A top In atom (originally bonded to 3 O and 3 F) carrying 2 I (the surface has 2 F fewer) on F-terminated bixbyite In2O3(111) (3.4 F nm⁻²) (simulation cell with a 1.78 nm² cross-section parallel to the surface) was studied in r2SCAN+rVV10 (remark: a state may be metastable), where its Bader charge of the In atom equals 1.81 e, its total Bader charge of the ligands equals -0.85 e, its outward displacement of the In atom equals 0.08 Å, its length of the In atom's shortest bond to the surface equals 2.10 Å and its number of the In atom's remaining bonds to the surface equals 4.
Within r2SCAN+rVV10, a top In atom (originally bonded to 6 F) carrying 1 I (the surface has 1 F fewer) on (01-12) InF3 (simulation cell with a 1.17 nm² cross-section parallel to the surface) is found to have a Bader charge of the In atom of 2.08 e, an outward displacement of the In atom of 0.09 Å, a length of the In atom's shortest bond to the surface of 2.07 Å and a number of the In atom's remaining bonds to the surface of 5.